* β-PbO [Pbcm], Na on Pb's site: the study of a defect (r2SCAN+rVV10, along one configuration coordinate) full width at half-maximum (FWHM) of the defect-related PL band at 300 K 0.50 eV, HR factor of the defect 16.7
* monoclinic Cu2SiS3 [Cc], As on S's site: the study of a defect (r2SCAN, along one configuration coordinate) full width at half-maximum (FWHM) of the defect-related PL band at 300 K 0.19 eV
* CdAg2SiTeS3 [Cm], Ni on the Si site: the study of a defect (r2SCAN, along one configuration coordinate) full width at half-maximum (FWHM) of the defect-related PL band at 300 K 0.18 eV
* Bi12SnO20 (bismuth tin oxide) [I23], Al on the Sn site: the study of a defect (r2SCAN, along one configuration coordinate) full width at half-maximum (FWHM) of the defect-related PL band at 300 K 0.51 eV, HR factor of the defect 12.8
* Ga2Ag2Se3S [C2], Cu on the Ga site: the study of a defect (r2SCAN, along one configuration coordinate) full width at half-maximum (FWHM) of the defect-related PL band at 300 K 0.18 eV
* Te2SeO7 [Pmn2_1], Ge on the Se site: the study of a defect (r2SCAN+rVV10, along one configuration coordinate) full width at half-maximum (FWHM) of the defect-related PL band at 300 K 0.66 eV, HR factor of the defect 13.6
* CuCdAlS3 (copper cadmium aluminum sulfide) [Cm], Bi on the S site: the study of a defect (r2SCAN, along one configuration coordinate) full width at half-maximum (FWHM) of the defect-related PL band at 300 K 0.28 eV, HR factor of the defect 9.3
* Zn2GaPN4 [I-4], Fe on Ga's site: the study of a defect (r2SCAN, along one configuration coordinate) full width at half-maximum (FWHM) of the defect-related PL band at 300 K 0.48 eV, HR factor of the defect 5.2
* Zn3TeSe2 [Cc], Cu on the Zn site: the study of a defect (r2SCAN+rVV10, along one configuration coordinate) full width at half-maximum (FWHM) of the defect-related PL band at 300 K 0.22 eV, HR factor of the defect 8.3
* InS (indium sulfide) [Pnnm], Zn on the In site: the study of a defect (r2SCAN, along one configuration coordinate) full width at half-maximum (FWHM) of the defect-related PL band at 300 K 0.48 eV, HR factor of the defect 39.8
* Bi2Se3O10 [C2/c], Ge on the Bi site: the study of a defect (r2SCAN, along one configuration coordinate) full width at half-maximum (FWHM) of the defect-related PL band at 300 K 0.79 eV, HR factor of the defect 36.3
* SnCdAg2Se2S2 [C2], N on the S site: the study of a defect (r2SCAN+rVV10, along one configuration coordinate) full width at half-maximum (FWHM) of the defect-related PL band at 300 K 0.25 eV, HR factor of the defect 7.8